r²SCAN gives a (010) slab of Y2ScRh3 in Cmmm (14.1 Å thick) a ⟨dNN⟩ of 2.798 Å, an extent of the slab's atomic coordinates along the surface normal of 11.89 Å and a minimum distance between any two atoms of 2.629 Å.
optB88-vdW gives Si substituting for Sb in ScNi2Sb in Fm-3m (1 in 8) a ΔE_sub of -0.80 eV.
r²SCAN+D3(BJ)-ATM gives a (100) slab of RbSnCl3 (rubidium tin trichloride) in P2_1/m (16.5 Å thick) an electron affinity (EA) of 2.56 eV.
LDA gives Ag4SbSe4 in C2/m (remark: doubtful) a mean density of states in a window of roughly ±0.2 eV centred on EF of 0.294 states/eV per atom.
MACE-MPA-0 (machine-learned potential) gives CaLaCuTe3 in P21/m (remark: without LO-TO splitting) a highest phonon wavenumber at q = 0 (without LO–TO splitting) of 151 1/cm.
HISS gives Pt3Cu2Al10 in I4/mmm a mean density of states in a window of roughly ±0.4 eV centred on EF of 0.298 states/eV per atom.
SG4 predicts that In3Ga3P4Sb2 in P1 has a mean density of states in a window of roughly ±0.4 eV centred on EF of 0.080 states/eV per atom.
GGA-PBEsol predicts that a neutral vacant copper site (Va_Cu) in Ag7Cu in P4/mmm (32-atom simulation cell, Cu-rich chemical potentials) has a defect formation enthalpy ΔHf of 0.61 eV.
HISS gives neutral antisite boron on the platinum sublattice (B_Pt) (3-fold site) in Pt9Cu3B5 in P-62m (34-atom supercell) a mean density of states in a window of roughly ±0.4 eV centred on EF of 0.216 states/eV per atom.
MS0 predicts that a substitutional silver impurity at the magnesium site (Ag_Mg) in SrMg4Y3 in P4/mmm (1 out of 16) has a mean density of states in a window of roughly ±0.4 eV centred on EF of 0.883 states/eV per atom.
GGA-PBEsol predicts that a substitutional carbon impurity at the nitrogen site (C_N) (next to 3 W and 3 Y) in YWN2 in Pnma (1 out of 16) has a ΔE_sub of 1.95 eV.
HSEsol predicts that a neutral vacant chlorine site (Va_Cl) in Cs2AgCl in Cmcm (40-atom supercell) has a total spin moment per cell of 1 μB and a highest spin moment of any atom of 0.011 μB.
revTPSS gives Mo substituting for Ru in Ru2Al3 in I4/mmm (1 in 10) a mean density of states in a window of roughly ±0.4 eV centred on EF of 0.322 states/eV per atom.
GGA-PBEsol gives La2YIrO7 in Ama2 a mean density of states in a window of roughly ±0.4 eV centred on EF of 0.383 states/eV per atom, a spin polarisation near the Fermi level of -25.97 % and a highest spin moment of any atom of 0.867 μB.
GGA-PBEsol predicts that a substitutional oxygen impurity at the nitrogen site (O_N) (site 1 of 2) in Y5TiN6 in C2/m (1 out of 18) has a mean density of states in a window of roughly ±0.4 eV centred on EF of 0.193 states/eV per atom.
r²SCAN gives a (001) slab of LiVSi2O6 in C2/c (9.9 Å thick) a net magnetic moment μ of 0.20 Bohr magnetons per atom.